Simulation summary

Q: What does r2SCAN+rVV10, against HSE06's band edges give for an interstitial lithium atom (Li(i)) in PrTeI [Pmmn, No. 59] (remark: 4f levels left out)?
A: The donor ionization energy is 0.06 eV and the depth of the defect's deepest level from the nearer band edge is 0.06 eV.

Task: estimate the r2SCAN result for ScNiP [Pnma].
Answer: density ρ 5.39 g/cc, signed distance to the hull of all other phases (positive above) -68 meV/atom, E_coh per atom 5.30 eV atom⁻¹ and total DOS at the Fermi energy 0.05 per eV per atom

Q: What does r2SCAN give for Na3Sr3GaP4 [P63mc, No. 186]?
A: The theoretical band-gap energy is 1.1 eV.

Q: What does r2SCAN give for CuNb4Te2Se6 [P63mc]?
A: The enthalpy of formation is -0.8 eV atom⁻¹.